Calculated properties

Q: What does r2SCAN with spin–orbit coupling give for hole-type charge carriers in orthorhombic AuSr$_{2}$N (Cmcm, No. 63) (remark: The undoped crystal's own electrons and holes change the coefficient by 10 μV/K or more up to 10²⁰ per cm³ at 300 K, up to 10²⁰ at 600 K and up to 10²¹ at 900 K, and the second set's often at heavier doping and lower temperature too. Those values, of which some even have their sign reversed, hang on the gap, and on giving electrons and holes the same relaxation time. r2SCAN can close a real gap)?
A: The Seebeck coefficient at 600 K and a carrier concentration of 1e+20 cm⁻³ is 7 μV/K.